Formula	Symmetry	Functional	Heat of formation [eV/atom]
Ga3PAsSb	Imm2	LDA	-0.24